Calculated properties

[PBEsol on HSE06 geometries] aluminum nitride AlN, carbon-for-nitrogen substitution complexed with an aluminum monovacancy, charge -1, spin 1/2, about Cs symmetry, nucleus: N with 3 Al at 1.80 to 1.83 Å, 3.44 Å from the atom with the most spin, mean of 2 alike (remark: this charge is never the stable one): ¹⁴N Fermi contact hyperfine constant = 4.10 MHz, dipolar hyperfine coupling T of ¹⁴N (A∥ = A_iso + 2T) = 4.43 MHz, ¹⁴N nuclear quadrupole coupling constant = 1.09 MHz, net unpaired spin inside the atomic Voronoi polyhedron = 0.097 electrons